We ran TASK on monoclinic BaPdO<sub>3</sub> (No. 12) (remark: doubtful) and found that its hole effective mass m<sub>h</sub>* harmonically averaged over directions is 2.551 m₀.
We ran rVV10 on rhombohedral Sn<sub>3</sub>S<sub>4</sub>Se<sub>2</sub> (No. 146) and found that its hole effective mass m<sub>h</sub>* harmonically averaged over directions is 0.662 m₀, its G<sub>H</sub> is 19.19 GPa, its aggregate Young's modulus Y (VRH) is 48.82 GPa, its stiffness matrix element C11 is 105.9 GPa and its stiffness matrix element C12 is 31.20 GPa.
When triclinic NbSe<sub>2</sub>Cl<sub>2</sub> (No. 2) is calculated with rev-vdW-DF2 (remark: doubtful), the hole effective mass m<sub>h</sub>* harmonically averaged over directions is 2.239 m₀.
When rhombohedral SrPdF<sub>6</sub> (No. 166) is calculated with r2SCAN (remark: doubtful), the hole effective mass m<sub>h</sub>* harmonically averaged over directions is 4.506 m₀.
We ran PBEsol on rhombohedral AcTlSe<sub>2</sub> (No. 166) and found that its hole effective mass m<sub>h</sub>* harmonically averaged over directions is 0.294 m₀, its G<sub>H</sub> is 18.94 GPa, its aggregate Young's modulus Y (VRH) is 48.69 GPa, its stiffness matrix element C11 is 67.81 GPa and its stiffness matrix element C12 is 23.47 GPa.
When monoclinic BaSiSe<sub>3</sub> (No. 12) is calculated with r²SCAN+SOC (remark: doubtful), the hole effective mass m<sub>h</sub>* harmonically averaged over directions is 1.332 m₀.
When monoclinic LiBaGaP<sub>2</sub> (No. 12) is calculated with r2SCAN, the hole effective mass m<sub>h</sub>* harmonically averaged over directions is 0.356 m₀.
We ran rSCAN on monoclinic ordered CdGeP<sub>0.5</sub>As<sub>1.5</sub> (No. 5) and found that its hole effective mass m<sub>h</sub>* harmonically averaged over directions is 0.066 m₀.